Calculated properties

a-SiO2-coated a-InGaZnO4, O atom (bonded to 1 H at 0.99 Å, 1 Ga at 1.89 Å, 1 In at 2.15 Å and 1 Zn at 2.27 Å; bonded to the added H; 1.4 Å into the amorphous InGaZnO4 from the interface) at an O vacancy with added 2 H (charge +2; 1.0 Å into the amorphous SiO2 from the interface) in a stack | HSE06 ΔSCF (remark: atoms' shifts narrowly missed their lab check; one small model of the interface; includes a wider rearrangement of the stack) | O 1s CLS vs. the same atom with the defect absent: 2.07 eV